According to DFT (LDA), sulfur on the carbon site (next to 2 Ge and 2 Si) in ordered Ge₁.₅Si₃.₅C (Cm, #8) (1/6 substitution) has a N(E) within ~0.4 eV of EF of 0.126 states/eV per atom.
According to TM, RuSn₂ (I4/mcm, #140) has a N(E) within ~0.4 eV of EF of 0.675 states/eV per atom.
At the MS1 level, LaY₅Bi₆ (C2/m, #12) shows a N(E) within ~0.4 eV of EF of 0.151 states/eV per atom.
According to mBEEF, Mg₃Al₁₃ (Amm2, #38) has a N(E) within ~0.4 eV of EF of 0.334 states/eV per atom.
According to GAM, a neutral H interstitial in MoNi8 (I4/mmm) (27-atom cell) has a N(E) within ~0.4 eV of EF of 1.224 states/eV per atom.
According to DFT-HSE06, a neutral Zn vacancy (site 4 of 4) in LaAg4Zn8 (C2/m) (26-atom cell) has a N(E) within ~0.4 eV of EF of 0.349 states/eV per atom.
At the r2SCAN+D3(BJ) level, Y₄RuIr₂ (R3̄m, #166) shows a N(E) within ~0.4 eV of EF of 0.507 states/eV per atom.
At the rVV10 level, a neutral missing antimony atom (site 2 of 2) in BiSb₂GaTe₆ (Cm, #8) (supercell of 30 atoms) shows a N(E) within ~0.4 eV of EF of 0.470 states/eV per atom.
According to MS0, RhAl3 (P42/mnm) has a N(E) within ~0.4 eV of EF of 0.214 states/eV per atom.
According to DFT-PBEsol, a neutral scandium-on-silicon antisite defect (next to 6 Sc and 3 Zr) in ScZrSi (P6̄2m, #189) (supercell of 27 atoms) has a N(E) within ~0.4 eV of EF of 0.980 states/eV per atom.
According to DFT-r2SCAN, scandium on the tantalum site in ordered Hf₀.₅Ti₀.₅TaGe (I4mm, #107) (1/10 substitution) has a N(E) within ~0.4 eV of EF of 0.543 states/eV per atom.
At the MS-B86bl level, Fe₂Co₃Pd (P3m1, #156) shows a N(E) within ~0.4 eV of EF of 0.920 states/eV per atom, a spin polarization around the Fermi energy of -63.32 % and a largest local magnetic moment (spin contribution) of 2.756 μ_B.
According to r2SCAN+rVV10, a neutral Hf-on-Ni antisite (site 3 of 3) in YHf2Ni9 (C2/m) (36-atom cell) has a N(E) within ~0.4 eV of EF of 0.793 states/eV per atom.
At the DFT-HSE06 level, a neutral missing indium atom (site 4 of 4) in In₉SnBi₂ (P4/mmm, #123) (supercell of 24 atoms) shows a N(E) within ~0.4 eV of EF of 0.455 states/eV per atom.
According to AM05, Nb₂TiVS₆O₂ (C2/m, #12) has a N(E) within ~0.4 eV of EF of 0.442 states/eV per atom, a spin polarization around the Fermi energy of 46.08 % and a largest local magnetic moment (spin contribution) of 1.726 μ_B.
According to DFT-r2SCAN, a neutral indium-on-copper antisite defect in ScCoCuIn (F4̄3m, #216) (supercell of 32 atoms) has a N(E) within ~0.4 eV of EF of 0.387 states/eV per atom, a spin polarization around the Fermi energy of -6.55 % and a largest local magnetic moment (spin contribution) of 1.749 μ_B.